Computed values

1. trigonal ordered Ba<sub>0.5</sub>Sr<sub>0.5</sub>PtGa [P-3m1]: optB86b-vdW density of states within about 0.4 eV of the Fermi level 0.670 states/eV per atom
2. LaPd2Ga [R-3m]: PET-OMat-S (machine-learned potential) volume 21.0 Å³ per atom
3. tetragonal FeZn(110) surface [P4/mmm], d<sub>slab</sub> = 10.7 Å: HSE06 (remark: doubtful) spin polarisation near the Fermi level -34.68 %
4. tetragonal SrMg<sub>6</sub>Al<sub>2</sub> [P4/mmm]: r²SCAN lattice constant a 4.617 Å, lattice constant c 10.28 Å
5. Ba2BiTaO6 [R-3]: PBEsol lattice constant a 6.074 Å, lattice constant c 14.58 Å
6. TaNbC2 [I41/amd], (101) surface, 11.9 Å film: HSE06 theoretical band gap 0.00 eV
7. trigonal Sc<sub>3</sub>UCo<sub>6</sub>Ge<sub>2</sub> [P3m1]: SevenNet-0 (machine-learned potential) shear modulus (Hill average) 30.64 GPa, Young's modulus (Hill average) 85.26 GPa, highest zone-centre vibration of the computed cell 302.7 cm⁻¹, energy of mixing from U2Co3Ge and Sc2Co3Ge in the P63/mmc structure 11.83 meV/atom, Poisson's ratio (Hill average) 0.391, longitudinal speed of sound in a polycrystal 4.530 km/s
8. trigonal In<sub>3</sub>Ga<sub>3</sub>AsSb<sub>5</sub> [P3m1], neutral In on the Ga site (site 3 of 3), 36-atom supercell, elemental reference states: PET-OMat-S (machine-learned potential) formation energy -0.22 eV
9. tetragonal Nb<sub>3</sub>VRu<sub>4</sub> [P4/mmm], neutral Nb monovacancy (14-fold site), cell size N<sub>atoms</sub> = 32: PBEsol density of states within about 0.4 eV of the Fermi level 0.902 states/eV per atom
10. RuCo2GeSi2 [P4mm]: PBEsol formation energy -0.42 eV per atom
11. orthorhombic Zr<sub>3</sub>N<sub>2</sub> [Immm], neutral Zr monovacancy (site 1 of 2), cell size N<sub>atoms</sub> = 35: r2SCAN+SOC density of states within about 0.4 eV of the Fermi level 0.429 states/eV per atom
12. monoclinic ordered Ba<sub>0.5</sub>Sr<sub>0.25</sub>Ca<sub>0.25</sub>Te [P2/m]: vdW-DF2 (remark: doubtful: it includes the strain energy of another functional's geometry) formation energy -1.93 eV per atom